substitutional P on the Se site in freestanding GaSe monolayer by HSE → most stable charge state for EF at midgap -1 e, highest accessible stable charge state q 1 e, minimum stable charge state -1 e
CH3CC* + O* → CH2CC* + OH* step on the (0001) surface of Co by harmonic transition-state theory on r2SCAN+rVV10//rev-vdW-DF2 (remark: the same calculation in rev-vdW-DF2 missed its lab check on barriers) → log10(kf/s⁻¹) at 200 °C, per site at unit coverages -0.4, log10(kf/s⁻¹) at 300 °C, per site at unit coverages 1.9, log10(kf/s⁻¹) at 400 °C, per site at unit coverages 3.6, log10 of the reverse rate constant in s⁻¹ at 300 °C, per site at unit coverages 5.0